DFT results

Q: What does PBEsol give for a two-dimensional structure of WS2 (remark: without LO-TO splitting)?
A: The highest-frequency Γ mode without LO–TO splitting is 438 cm⁻¹.